Computed values

- Si(111), with one H on each top Si atom, then modified (H replaced by Br: 0.9 per nm²), recoil ejection of Br from the surface, kick along the outward normal to the Br atom, which has 1 Br-Si bond to the surface and is outermost, 1.15 nm² cell at 0 K: RPBE on r²SCAN geometries (remark: the same calculation in r2SCAN missed its lab check on differences between elements' cohesive energies) frozen-atom removal energy (to take neutral Br far away with every atom frozen) 3.34 eV